Crystal	Symmetry	System	Functional	Remark	Result
V4AlSe8 (vanadium aluminum selenide)	F-43m, No. 216	Mo at the vanadium position (Mo_{V}), sublattice concentration 1/8	DFT-PBEsol	-	DOS near EF (about ±0.4 eV) 0.389 states/eV per atom; spin polarization ratio near the Fermi energy 6.98 %; M_tot per cell 6.995 Bohr magnetons; maximum local spin moment 1.211 Bohr magnetons
Ru4TaNb3C6	P1	-	DFT-HSE06	-	theoretical electronic band gap 0.00 eV
UIr2Ge2 (uranium iridium germanide)	P4/nmm, No. 129	(100)-oriented surface, slab thickness = 6.2 Å	DFT-PBEsol	not the ground state	E_vac − EF 4.09 eV
In3Se2S2	C2/m	(001) surface, 19.9 Å film	r2SCAN+SOC	doubtful: it includes the strain energy of another functional's geometry	γ_surf 0.26 J m-2
triclinic TaBiO4	-	Hf at the Bi position (Hf_{Bi}) (site 2 of 2), sublattice concentration 1/4	DFT (LDA)	doubtful: it includes the strain energy of another functional's geometry	energy of substitution -4.50 eV
Fe2PdNi6	-	(001) film, about 7 Å thick (on the ordered crystal's own axes), with Pt for the outermost Ni	DFT-r2SCAN	-	E_vac − EF 4.78 eV
NaMgCuF6 (sodium magnesium copper fluoride)	P312, No. 149	(11-20)-oriented surface, slab thickness = 10.3 Å	DFT-HSE06	doubtful: the run may have ended in a false, metastable or unconverged electronic or spin state	theoretical electronic band gap 2.79 eV
Mg-Zn-Fe-Pd compound MgZnFe2Pd12	I4/mmm, No. 139	-	DFT-r2SCAN	-	net magnetization 0.60 μB/atom